First-principles data

4H-carborundum (P63mc, hexagonal), complex of phosphorus incorporated on the carbon sublattice and the hydrogen interstitial, at the k site of the C sublattice, magnetization 0 μB (charge state +2) and 1 μB (charge state +1), metastable geometry in charge state +1
functional: DD-r²SCAN
remark: one charge is never the lowest (negative U); it has rearranged away from the named sites; the pair isn't bound at some charges; such values missed their lab check
reorganisation energy λ for q = +2, starting at the q = +1 equilibrium geometry: 0.50 eV
Huang–Rhys factor in charge state +2, starting from the geometry of charge state +1: 8.7
effective vibrational quantum ħΩ at charge +2 along the generalized coordinate Q between charge states +2 and +1: 51 meV
effective vibrational quantum ħΩ at charge +1 along the generalized coordinate Q between charge states +2 and +1: 53 meV
luminescence band width at 0 K for capture of a hole by the defect with charge +1: 0.38 eV

ZrSiO4 (I41/amd), F on O's site next to Y on Zr's site, charge +1, spin 1/2, about C1 symmetry, nucleus: O with 1 Si at 1.60 Å, 1 Zr at 2.21 Å and 1 Y at 2.33 Å, 2.53 Å from the atom with the most spin
functional: r²SCAN on HSE06 geometries
remark: in a test radical the isotropic part was over 25% off the all-electron value
a_iso(¹⁷O): -6.57 MHz
uniaxial hyperfine constant b of the oxygen-17 nucleus (A∥ = a + 2b): -11.1 MHz

bixbyite In2O3 (Ia-3), Mo on In's site, charge +2, spin 1/2, on the In site with 6 O at a mean 2.19 Å, about C2 symmetry, nucleus: In with 6 O at 2.11 to 2.29 Å, 3.39 Å from the atom with the most spin, mean of 2 alike
functional: HSE06
¹¹⁵In nuclear quadrupole coupling constant: 129 MHz
EFG asymmetry (Vxx − Vyy)/Vzz: 0.71
local spin population from Voronoi analysis: 0.010 electrons
l = 0 projected spin population in the atom's PAW sphere: 0.007 electrons
atomic p spin population ρp (PAW sphere): 0.004 electrons
d-projected spin magnetization within the atom's PAW sphere: 0.001 electrons

2H-molybdenum(IV) sulfide, complex of nitrogen incorporated on the sulfur sublattice and tantalum incorporated on the molybdenum sublattice, 2H polytype, at the measured lattice, charge -1, Cs symmetry, local vibrational mode: the 3rd highest of 3
functional: HSE06
harmonic vibrational wavenumber: 527 cm^-1

bare GaN(10-10) surface, Sn atom (bonded to 4 N, and to N of the surface) of intact adsorbed Sn(NMe2)4, θ = 1.01 nm⁻²
functional: HSE06 ΔSCF on r²SCAN+rVV10 geometries
remark: not checked against measurements
Sn 3d5/2 CLS relative to Sn with 4 N neighbors in gaseous Sn(N(CH3)2)4: 0.02 eV

reaction H3PO4 + Si(OH)3(NHSiF3) → Si(OH)3(NH2) + SiF3(OP(O)(OH)2) in water, pure water as a continuum only, non-dissociated solutes at 1 mol/L
functional: r²SCAN-D4/SMD//B3LYP-D4
remark: checked against only a few measurements
Gibbs free energy change for the reaction at 25 °C: -9.3 kJ/mol

a free-standing (100) film of 6 cation layers cut from antipolar orthorhombic (Pbca) Hf0.5Zr0.5O2, indexed on a 10.0 × 5.2 × 5.1 Å cell, Hf and Zr in alternate planes, with 2 NH3 taken up on each face per 27 Å² cell
functional: PBEsol on r²SCAN+rVV10 geometries
remark: not checked against measurements; the bare film is only metastable
reaction energy per NH3 taken up by the bare film (negative if exothermic): -1.225 eV

the reaction CF3CO* → CCF3* + O* on Ir(100)
functional: rev-vdW-DF2
remark: not checked against measurements
reaction energy at infinite separation of the adsorbed species: -0.25 eV

clean Ag(111), ordered monolayer of the alcohol C8H18O (R-OH → RO* + ½ H2, R = octyl), Γ = 3.97 molecules nm⁻², 2/cell
functional: BEEF-vdW on rev-vdW-DF2 geometries
remark: this kind of calculation missed its lab check; such changes were mostly too negative
work function shift ΔΦ on coating: -0.60 eV

O vacancy plus added NH near the interface between amorphous La2O3 and the amorphous SiO2 beneath it, in the amorphous La2O3, 1.8 Å away from interface 1
functional: TASK
remark: one site in one model; the passivant doesn't stay bonded at the defect; includes a wider rearrangement of the stack; an unsure charge correction; the same calculation in HSE06 missed its lab check
defect level (+6/+4) above EV of a-La2O3: 1.12 eV
defect level (+4/0) above EV of a-La2O3: 1.53 eV

SiO2(101) (α-cristobalite, single SiOH: 4.9 nm⁻²), O atom (in C5H15N2O3Sn; bonded to O and Sn) of the adsorbed product of the step O-SnMe(NMe2)2* + O3 → O-Sn(NMe2)2(OOOMe)* (earlier: SnMe(NMe2)3 binds at O-H and loses NMe2 as HNMe2), θ = 0.61 nm⁻²
functional: r²SCAN ΔSCF on r²SCAN+rVV10 geometries
remark: not checked against measurements; the product may have lower forms
initial-state O 1s CLS vs O bonded to O in O3(g): -1.27 eV

polar orthorhombic Hf0.5Zr0.5O2 with Sn substituting for 6.25% of the cations, (001) film, +2% biaxial strain, Hf15Zr15Sn2O64 SQS cell, homogeneous polarization switching with polar and spacer layers interchanged
functional: PBEsol
remark: the same calculation in r2SCAN+rVV10 missed its lab check; real films switch at far lower fields
intrinsic coercive field from the maximum slope of the switching path, forward: 27.8 MV/cm
intrinsic switching field from the maximum slope of the energy path, backward: 32.5 MV/cm